Calculated properties

Calculations on Li4NH (I41/a) (ion: Li, by: vacancy, directions: 3) with a search for hops corrected in HSE06 (with a learned potential, which alone relaxed some or all structures) yield a HSE06 migration energy for three-dimensional vacancy-mediated Li diffusion of 0.37 eV.
Calculations on Li12O4ICl3 (Im-3m) (ion: Li, by: vacancy, directions: 3) with a search for hops corrected in HSE06 (with a learned potential, which alone relaxed some or all structures) yield a HSE06 migration energy for three-dimensional vacancy-mediated Li diffusion of 0.26 eV.